MnFe₆Co [P4/mmm], 100% unlike-species pairs, P4/mmm ordering by MEAM (force field) → energy relative to the P4/mmm order with 0% unlike pairs 8.791 meV/atom